Calculated properties

polar orthorhombic (Pca21) ZrO$_2$ with Ga on 6.25% of the cation sites and compensating vacancies on 1.56% of the O sites (biaxially strained (-1%) (111) film, single Zr$_{30}$Ga$_2$O$_{63}$ SQS, coherent polarization reversal by exchange of the polar and nonpolar spacer layers) was studied in HSE06 on r²SCAN+rVV10 geometries (remark: not checked against measurements; the polar phase is strongly distorted), where its polarization switching barrier equals 19.6 meV per formula unit.